amorphous InGaZnO₄ quenched at 270 K/ps, O atom (bonded to 1 Ga and 2 Zn; 3.49 Å from the defect) at an O vacancy (charge 0; the missing O was bonded to 1 In, 1 Ga and 2 Zn; nearest metals In at 1.6 Å, Zn at 1.8 Å, Ga at 2.3 Å, Zn at 2.8 Å and Ga at 3.4 Å)
functional: r2SCAN meta-GGA
remark: such values missed their lab check; a learned potential made the glass
¹⁷O NMR quadrupolar coupling parameter C_Q: 4.16 MHz
η (EFG): 0.68